B1 magnesia, sodium on the magnesium site adjacent to a magnesium vacancy defect (Na_{Mg}–Vac_{Mg}), charge +1, spin 2, about C2v symmetry, nucleus: O with 5 Mg at 2.12 to 2.23 Å, 2.91 Å from the atom with the most spin, mean of 2 alike; r²SCAN on HSE06 geometries (remark: in a test radical the isotropic part was over 25% off the all-electron value); isotropic ¹⁷O hyperfine constant A_iso -18.9 MHz; anisotropic part b of the ¹⁷O hyperfine interaction (A∥ = a_iso + 2b) -21.8 MHz
amorphous In-Ga-Zn oxide (In:Ga:Zn = 1:1:2), Ga atom (neighbours O at 1.85, 1.86, 1.87 and 1.92 Å; nearest metal Zn at 2.81 Å; 4.06 Å from the defect) at an O vacancy with one H 4.3 Å away (charge 0; as H on metal; the missing O was bonded to 2 In and 2 Zn; the metals nearest to the vacant site are Zn at 1.9 Å, In at 2.1 Å, Zn at 2.2 Å, Zn at 2.6 Å and Zn at 3.2 Å); HSE06 on r²SCAN geometries (remark: a learned potential made the glass; it may ionize in a larger cell; this form is never the stable one in HSE06); s contribution to the local spin moment in the PAW sphere 0.006 electrons; p contribution to the atom's net spin in its projector augmented-wave (PAW) sphere 0.005 electrons; l = 2 spin population in the atom's PAW augmentation sphere 0.001 electrons
cubic zinc-blende AlN with 12.5% of the cations substituted by Sr and 12.5% by Ti, zero external stress, random alloy modelled by one Al36Sr6Ti6N48 SQS; LDA (remark: not checked against measurements); energy difference from the wurtzite phase, E − E_wurtzite 59.4 meV per formula unit
protolytic elimination of CH3OH from Si(OCH3)4 + HCOOH to form Si(OCH3)3(OCHO) in the gas phase; PW6B95-D3(BJ)//ωB97X-D3(BJ); enthalpy of reaction at 298 K 14.1 kJ mol⁻¹
splitting of CHCHCO* into co-products C2H2* and CO* on the (100) face of iridium; optB88-vdW//rev-vdW-DF2 (remark: the same calculation in rev-vdW-DF2 missed its lab check); energy barrier for the surface reaction from the adsorbed initial state 0.07 eV
hydrogenated amorphous silicon carbonitride (SiCN:H) with 21% H (modelled as Si46N32C26H28), reaction Si-C + H2 → Si-H + H-C of one molecule with one Si-C bond, at one 1.9 Å bond picked as typical, with the attacked Si bonded to 3 N and 1 C, and the leaving C to 1 H and 3 Si at angles of 87°, 123° and 136° to the bond; PBE0-D3(BJ) on r²SCAN+rVV10 geometries (remark: the glass is a bond-switching model; this glass's gap and easiest reactions may be those of defects); calculated band gap at Γ of the host cell before the molecule is added 4.64 eV; calculated reactant-state energy gap of the cell at the Gamma point (molecule alongside) 4.64 eV; calculated HOMO–LUMO gap of the transition-state cell at Γ 4.67 eV; calculated zone-center band gap of the reacted supercell 4.71 eV
fluorinated wurtzite ZnO(10-10), with 11.9 F per nm², Ga atom (in C2H6Ga; bonded to 2 C, and to F and O of the surface) of reacted GaMe3 (split into C2H6Ga (on F and O) and CH3 (on Zn)), coverage 0.75 per nm²; PBEsol ΔSCF on r²SCAN+rVV10 geometries (remark: not checked against measurements; the surface is metastable, as it has a lower form; other products may be lower); shift in gallium 2p3/2 core-electron binding energy (ΔCEBE) from Ga bonded to 3 C in the free Ga(CH₃)₃ molecule 0.24 eV
amorphous mixed oxide of indium, gallium and zinc in the atomic proportions 10:1:1, In atom (bonded to 5 O at 2.10 to 2.24 Å), sample 7, generated by quenching, no defect introduced; HSE06 on r²SCAN geometries (remark: such values missed their lab check, which had only other elements; a learned potential made the glass; the sign means little, as η is near 1); C_Q (e²qQ/h) of ¹¹⁵In 198 MHz
Si dangling bond back-bonded to two Si and one O near the HfO2/Si(001) interface, 0.6 Å into the Si from interface 2, the lower (001) face of Si against HfO2, total charge 0, reaction: Si• + H2O → Si-OH + H; LC-ωPBE (remark: one path at one site in one model; the released atom ends up bonded, not free; an end point may not be fully relaxed; the path dips below its start; not checked against measurements); E_IS − E(DB⁰) − E(H2O, gas) -0.26 eV
single Pb adatom on H/Ru(0001) (θ_H = 1 ML in fcc hollows); RPBE (remark: the same calculation in r2SCAN+rVV10 missed its lab check on metal adatoms); ΔE_ads from the free atom (negative = exothermic) -2.427 eV
calcium and hafnium co-doped GaN, hexagonal BN-like polymorph with planarity enforced, 16.7% and 16.7% of cation sites respectively, ε_xx = ε_yy = +2% referred to the wurtzite phase's (0001) plane, one SQS realization, Ga32Ca8Hf8N48; r²SCAN+rVV10; mean net Bader charge of Ga 1.65 e; mean net Bader charge of Ca 1.42 e; mean net Bader charge of Hf 2.35 e; mean net Bader charge of N -1.73 e
threefold-coordinated (sp²) amorphous BN, reaction B-N + H2S → B-SH + H-N of one molecule with one B-N bond, scission of a representative 1.51 Å bond, with 3 N around the attacked boron and 3 B around the leaving nitrogen, whose other bonds lie 102° and 125° from it; PBE0-D3(BJ) on r²SCAN+rVV10 geometries (remark: barely checked against measurements; the glass is a bond-switching model; probably about 0.2 eV too low, to judge by coupled cluster on molecules; the highest of 3 saddles; a higher saddle may lie on the way); energy of the activated complex relative to the free gas and the bare glass 2.79 eV; reaction barrier measured from the molecule's most stable state beside the bond 2.99 eV
net deposition reaction MoI4 (g) + 4 SiH3Cl (g) -> MoSi2 (s) + 2 SiCl2 (g) + 6 H2 (g) + 2 I2 (g); r²SCAN+rVV10//rev-vdW-DF2 (remark: this method missed its lab check, putting depositions too far uphill); reaction energy without zero-point or thermal corrections 3.04 eV; Gibbs free energy of reaction at 200 °C and 1 bar partial pressure of each gas 0.15 eV; Gibbs free energy of reaction at 300 °C and 1 bar partial pressure of each gas -0.38 eV; Gibbs free energy of reaction at 400 °C and 1 bar partial pressure of each gas -0.92 eV
the aqueous cleavage of the Si-N bond of Si(NH2)3-NH2 (a cluster model of silicon nitride) by F⁻, 6 further explicit waters, etchant at 1 mol/L, associative path; ωB97M-V/SMD//B3LYP-D4 (remark: this method missed its lab check; the change with temperature is unreliable; ωB97M-V's Si-N barriers are far below those from measured etch rates); effective activation Gibbs energy at 80 °C (maximum rise above the lowest preceding minimum, reactants included) 55.1 kJ mol⁻¹; log₁₀(k_TST/s⁻¹) per bond (80 °C, [etchant] = 1 M) 4.7
bixbyite indium(III) oxide [Ia-3], nitrogen on the oxygen site (N_{O}), spin-polarized, total moment 0 μB at charge state +1 and 1 μB at charge state 0; HSE06 (remark: one charge is never the lowest (negative U); a lower electronic state was found; such values missed their lab check); reorganisation energy λ for q = +1, starting at the q = 0 equilibrium geometry 1.95 eV
a-Al2O3 on a-InGaZnO4, O vacancy with added N (charge +4; spin moment 1 μB; 1.5 Å into the amorphous Al2O3 from the interface; nearest its centre are N at 0.0 Å, O at 1.3 Å and O at 1.3 Å) in a stack; PBEsol on HSE06 geometries (remark: atoms' shifts narrowly missed their lab check; one small model of the interface; includes a wider rearrangement of the stack; an unsure alignment; atoms move off their sites); defect-induced initial-state O 1s binding-energy shift for one atom 1.3 Å from the defect center (lower-valued of 2 site types at that distance) 2.03 eV; defect-induced initial-state O 1s binding-energy shift for one atom 1.3 Å from the defect center (higher-valued of 2 site types at that distance) 2.52 eV; initial-state In 3d BE with the defect minus that without it, for one atom 2.2 Å from the defect center 0.67 eV; initial-state Al 2p BE with the defect minus that without it, for one atom 2.7 Å from the defect center 0.39 eV; initial-state Al 2p BE with the defect minus that without it, for one atom 2.8 Å from the defect center 0.99 eV; initial-state O 1s BE with the defect minus that without it, for one atom 2.9 Å from the defect center -0.22 eV
(0001) surface of α-Al2O3, hydroxylated with 15.3 bridging OH per nm², reaction O-H* + Si(NCO)4 → O-Si(NCO)3* + HNCO (first ligand exchange), 1.37 nm² supercell; r²SCAN+rVV10; length of the newly formed Si–O bond in the product 1.59 Å
gaseous SiHF3, name: trifluorosilane; binary-encounter-Bethe (BEB) theory on G0W0 levels//ωB97X-D3(BJ) (remark: not checked against measurements); electron-impact ionisation rate coefficient for Maxwellian electrons at kT = 2 eV 1.1e-17 m³/s; electron-impact ionisation rate coefficient for Maxwellian electrons at kT = 3 eV 2.2e-16 m³/s; electron-impact ionisation rate coefficient for Maxwellian electrons at kT = 5 eV 2.8e-15 m³/s; electron-impact ionisation rate coefficient for Maxwellian electrons at kT = 10 eV 2.4e-14 m³/s
freestanding (011)-oriented ZrO2 thin film 12 cation layers thick, cut from the ferroelectric orthorhombic Pca2_1 phase, polar along c, both faces bare; r²SCAN+rVV10 (remark: not checked against measurements; it may have no barrier to the lower form; only metastable; the k-mesh can miss a band edge); ionization energy at the positive polar face 3.95 eV; VBM depth below the vacuum level of the negative polar face 6.26 eV; EA (positive polar face) 1.97 eV; electron affinity of the negative polar surface 4.28 eV; calculated band gap E_g (counting any surface states) 1.97 eV
amorphous InGaZnO4, In atom (with a share of the trapped electrons; neighbours O at 2.14, 2.18 and 2.33 Å; nearest metal Zn at 2.70 Å; 1.86 Å from the defect) at an O vacancy holding one H (charge -1; as H on metal; the missing O was bonded to 1 In, 1 Ga and 1 Zn; nearest metals Zn at 1.7 Å, In at 1.9 Å, Ga at 2.3 Å, Ga at 2.6 Å and Ga at 3.1 Å); r2SCAN (remark: such values missed their lab check, which had only other elements; a learned potential made the glass; it may ionize in a larger cell; metals trap two of the electrons, and in HSE06 such forms are almost never as stable as charge +1); C_Q (e²qQ/h) of ¹¹⁵In -345 MHz; electric field gradient asymmetry parameter 0.72
amorphous mixed oxide of indium, gallium and zinc in the atomic proportions 3:1:1, In atom (neighbours O at 2.06, 2.08, 2.29 and 2.35 Å; H at 1.75 Å; nearest metal Zn at 3.14 Å; 1.75 Å from the defect) at an O vacancy holding one H (charge -1; as H on metal; the missing O was bonded to 4 In; nearest metals In at 2.1 Å, In at 2.1 Å, In at 2.5 Å, In at 2.6 Å and In at 2.8 Å); r2SCAN (remark: such values missed their lab check, which had only other elements; a learned potential made the glass; it may ionize in a larger cell; metals trap two of the electrons, and in HSE06 such forms are almost never as stable as charge +1; the sign means little, as η is near 1); C_Q (e²qQ/h) of ¹¹⁵In 275 MHz; electric field gradient asymmetry parameter 0.96
bond-breaking step Al(C2H5)3I* → Al(C2H5)2I* + C2H5* on the Al/Cu-terminated (101) slab of θ-CuAl2; harmonic transition-state theory on r²SCAN+rVV10//rev-vdW-DF2 (remark: the same calculation in rev-vdW-DF2 missed its lab check on barriers; the surface itself rearranges; the barrier may be too low, as DFT didn't follow the whole path); log10(k_f/s⁻¹) at 200 °C 5.8; log10(k_f/s⁻¹) at 300 °C 6.9; log10(k_f/s⁻¹) at 400 °C 7.6
the reaction NiCl2* + Zn* → NiCl* + ZnCl* on Ni(111); rev-vdW-DF2 (remark: close to its periodic image, so may depend on the cell's size); Ni–Cl distance in the transition state, breaking bond 3.01 Å; length of the forming Cl-Zn bond in the transition state 2.46 Å; rigid-slab imaginary frequency at the first-order saddle point, given as a positive number 43 cm-1; net charge on the adsorbate at the saddle point (Bader partitioning) -0.26 e; E_ZPE(TS) − E_ZPE(IS) -0.02 eV
ZrSiO4 [I41/amd], Al on Si's site, charge 0, spin 1/2, about Cs symmetry, nucleus: O with 1 Al at 1.82 Å and 2 Zr at 2.22 to 2.36 Å, with the most spin; DD-PBE0 on HSE06 geometries (remark: a lower, rearranged state exists); isotropic ¹⁷O hyperfine constant A_iso -47.7 MHz; anisotropic part b of the ¹⁷O hyperfine interaction (A∥ = a_iso + 2b) -127 MHz; e²qQ/h for ¹⁷O -14.8 MHz; N↑ − N↓ in the atom's Voronoi cell 0.861 electrons
antimony(III) telluride (Sb2Te3), primary Te recoil, tetradymite structure, PKA bonded to 3 Sb, 140-atom supercell at 0 K, r2SCAN+rVV10 lattice, recoil about 3° off a bond axis, pointing away from that neighbour, 86° from the nearest bond direction, 122° from the c axis, impact parameter 1.2 Å with the Te atom 3.7 Å ahead, single trajectory at 11.9 eV recoil energy; r²SCAN molecular dynamics; kinetic energy of the primary knock-on atom at 7.85 fs 11.73 eV; kinetic energy of the primary knock-on atom at 10.52 fs 11.61 eV; kinetic energy of the primary knock-on atom at 15.9 fs 11.31 eV; kinetic energy of the primary knock-on atom at 24.13 fs 10.70 eV; kinetic energy of the primary knock-on atom at 35.54 fs 9.46 eV; kinetic energy of the primary knock-on atom at 51.55 fs 5.75 eV
hydroxylated (001) face of monoclinic-phase HfO2 bearing 7.6 bridging OH groups per square nanometer, C atom (bonded to 3 H and C) of intact adsorbed EtOH, adsorbed at an areal density of 0.95/nm²; r²SCAN ΔSCF on r²SCAN+rVV10 geometries (remark: not checked against measurements); ΔBE C 1s (ref. C bonded to 3 H and C in gas-phase EtOH) -0.14 eV; initial-state part of the C 1s shift (relative to C bonded to 3 H and C in gaseous EtOH) 0.98 eV; final-state (screening) part of the C 1s shift (relative to C bonded to 3 H and C in gaseous EtOH) -1.12 eV
unsupported (110) slab of rutile GeO2 (space group P42/mnm) containing 4 cation layers, double-sided adsorption, 4 HF per side per (2×1) cell of 36 Å²; one-shot HSE06 on r²SCAN+rVV10 orbitals and geometries (remark: not checked against measurements; some molecules are loosely bound and turn easily; sensitive to the arrangement of H; the k-mesh can miss a band edge); EA (bulk band edge, mean of both faces) 5.71 eV
amorphous mixed oxide of indium, gallium and zinc in the atomic proportions 1:4:1, O atom (bonded to 3 Ga; 2.74 Å from the defect) at an O vacancy (charge 0; the missing O was bonded to 1 In and 2 Ga; nearest metals In at 1.2 Å, Ga at 1.6 Å, Ga at 3.2 Å, Ga at 3.3 Å and Ga at 3.4 Å); r2SCAN (remark: such values missed their lab check; a learned potential made the glass; includes a lasting rearrangement of the glass); NQCC C_Q for ¹⁷O 5.88 MHz; electric field gradient asymmetry parameter 0.22
cubic copper (Cu) [Fm-3m], (111) cleavage through a layer of interstitial H, 1 H per 9 primitive in-plane unit cells (planar density 2.01 × 10¹⁴ cm⁻²), electrically neutral cell, cleaved between layers initially 2.06 Å apart, H on the relaxed fracture surface; r2SCAN; QTAIM atomic charge q(H) -0.30 e; minimum H-Cu distance 1.724 Å; H height above the topmost host atom 0.92 Å
α-cristobalite SiO2(101) with 4.9 single silanols per nm², reaction O-Zr(NEtMe)3* + H2 → O-ZrH(NEtMe)2* + HNEtMe (co-reactant's ligand exchange; following O-H* + Zr(NEtMe)4 → O-Zr(NEtMe)3* + HNEtMe; the grafted Zr is bonded to one O and one OH of the surface), 1.63 nm² cell; rev-vdW-DF2//r²SCAN+rVV10 (remark: r2SCAN+rVV10 missed its lab check on barriers; a barrierless path may exist); forward barrier from the adsorbed state 1.04 eV; transition-state energy relative to the separated reactants 0.93 eV; reverse barrier height measured from the adsorbed product state 0.57 eV; overall kinetic barrier (largest E_later − E_earlier over all pairs of states, counting desorption) 1.44 eV
cubic ruthenium monosilicide (RuSi) [Pm-3m], vacancy-assisted scandium migration, substitutional on the Ru site, paired with V_Ru; optB86b-vdW on r²SCAN geometries (remark: not checked against measurements; an upper bound; activation energies built on it missed their lab check); barrier to long-range 3D migration 3.48 eV; highest saddle-point energy for solute jumps, relative to the most stable solute–vacancy pair 2.42 eV
gas-phase abstraction Sc(acac)3 + CH3 → Sc(CH3C(O)CHC(CH2)O)(acac)2 + CH4, acac: acetylacetonate; transition-state theory with Eckart tunneling on r²SCAN-D4//ωB97X-D3(BJ) (remark: not checked against measurements); log10 of the bimolecular rate constant in cm³/(molecule·s) at 100 °C (high-pressure limit) -15.5; log10 of the bimolecular rate constant in cm³/(molecule·s) at 200 °C (high-pressure limit) -15.1; log10 of the bimolecular rate constant in cm³/(molecule·s) at 300 °C (high-pressure limit) -14.8; log10 of the bimolecular rate constant in cm³/(molecule·s) at 400 °C (high-pressure limit) -14.5